formula, space group, system, method, remark, WF [eV]
LaNb2O6(110), C2/m, film 11.0 angstroms in thickness, hybrid DFT (HSE06), -, 2.99
Ba2TbSbO6(110), Fm-3m, film 6.0 angstroms in thickness, DFT (PBEsol), -, 3.32
Ni4GeSi(100), Pmn21, film 3.7 angstroms in thickness, EV93, -, 4.21
CaScPt2Al(100), I-4m2, film 12.5 angstroms in thickness, DFT (PBEsol), -, 3.48
BaIn3Bi, I4mm, "(100) surface, 9.8 Å film", DFT (PBEsol), "doubtful: the cells may differ in a second way, such as a distortion that only some of them made, so their differences needn't come from the stated change", 3.71
TaMo2S6, Cm, "sheet, 1 layer thick", vdW-DF-cx, -, 5.79
Hf5CN4(100), C2/m, film 9.2 angstroms in thickness, r2SCAN+SOC, -, 4.00
TaCo2Al(110), Fm-3m, film 6.2 angstroms in thickness, HISS, doubtful, 4.75
FeCo8Ni3(10-10), P-31m, film 3.7 angstroms in thickness, hybrid DFT (HSE06), "doubtful: the run may have ended in a false, metastable or unconverged electronic or spin state", 4.00
Pd4P(001), I41/a, film 8.3 angstroms in thickness, hybrid DFT (HSE06), -, 4.53
Y2NiIn, P4/mmm, "(110) surface, 4.8 Å film", MGGAC, -, 3.18
Nb4Ru(100), C2/m, film 12.9 angstroms in thickness, DFT (PBEsol), -, 3.58
Fe8Al2Si(001), C2/m, film 10.6 angstroms in thickness, hybrid DFT (HSE06), doubtful, 4.08
IrPtSn4(101), P4/mmm, film 14.8 angstroms in thickness, hybrid DFT (HSE06), -, 4.33
molybdenum ditelluride, -, "Nb_Mo center in a sheet, 1/12 substitution", MS-B86bl, -, 4.96
Fe3CoNi, R3m, "(11-20) surface, 6.1 Å film", DFT (PBEsol), not the ground state, 4.29
HfZrN2, Pmmn, "(010) surface, 4.5 Å film", DFT (r2SCAN), -, 2.72
SrPdZnSn2, -, "(100) film, ~9 Å thick, indexed on the ordered crystal's axes", hybrid DFT (HSE06), -, 3.99
SrAu2Ge2(110), P4/nmm, film 6.7 angstroms in thickness, hybrid DFT (HSE06), -, 3.94
Au4Cu(101), I4/mmm, film 11.3 angstroms in thickness, DFT (r2SCAN), -, 4.97
Ta2WC3, I4/mmm, "(001) surface, 13.2 Å film", TM, -, 3.84
Sc4SnBiN2(11-20), P-6m2, film 8.3 angstroms in thickness, r2SCAN+D3(BJ), -, 3.48
Ti4Ni2P3(010), Amm2, film 16.1 angstroms in thickness, DFT (PBEsol), doubtful: the smearing may have much effect on the result, 3.75
Fe4Pt3Pd2, C2/m, "(100) surface, 8.0 Å film", vdW-DF-cx, -, 4.77
VCr2Mn3, P4/mmm, "(110) surface, 9.9 Å film", DFT (r2SCAN), -, 4.80
ZrTi3Nb3(010), P21/m, film 11.8 angstroms in thickness, DFT (r2SCAN), -, 4.37
Sc3BiTe2(110), I4/mmm, film 8.8 angstroms in thickness, hybrid DFT (HSE06), -, 3.22
Mg3Pd2In(110), P4/mmm, film 6.6 angstroms in thickness, vdW-DF3-opt1, -, 4.13
Ti5Mo(001), P-1, film 19.8 angstroms in thickness, WC, -, 3.60
Y5RuIr4(110), P4/mmm, film 9.6 angstroms in thickness, r2SCAN+SOC, -, 3.66
YPtAg, Cmcm, "(010) surface, 19.0 Å film", r2SCAN+SOC, -, 2.58
Nb5Ru6Pt(001), Immm, film 6.3 angstroms in thickness, DFT (PBEsol), -, 4.76